When the (110) face of GeSi3 (space group No. 51) (H-capped slab of thickness 6.9 Å) is calculated with r2SCAN meta-GGA, the ionization energy is 5.6 eV.
When the (11-20) surface of Sr2AgAuBi2 (space group P-6m2) (7.4 Å film) is calculated with HSE06+D3(BJ) (remark: doubtful: the step to a band edge, which was taken from another method's bands, may not hold here), the calculated band gap is 0.0 eV.
We ran DFT-LDA on TiZrN2 (space group No. 166) and found that its lattice constant a is 3.080 Å and its lattice constant c is 30.20 Å.
When the (11-20) face of Al4AsSb3 (space group No. 160) (4.3 Å thick layer) is calculated with HSE06 hybrid DFT, the electron affinity is 3.5 eV.
We ran DFT (PBEsol) on InSc3GaYN6 (space group No. 8) and found that its density is 5.814 g/cm³, its mean distance to the nearest neighbour is 2.191 Å, its lattice constant a is 16.41 Å, its lattice constant b is 3.199 Å, its lattice constant c is 5.619 Å and its β of the conventional cell is 107.6 °.
We ran rev-vdW-DF2 on NaK5Sb2 (space group No. 156) (remark: doubtful: it includes the strain energy of another functional's geometry) and found that its energy of mixing from Na3Sb and K3Sb in the P63/mmc structure is 19.83 meV/atom.
When GaSbTe3 (space group R3m) is calculated with PBE+D3(BJ), the formation energy is -0.1 eV/atom.
We ran PBE+D3 on a sheet of BiSbSeTe2 (space group No. 12) (layer count 2) and found that its ionization energy is 5.1 eV.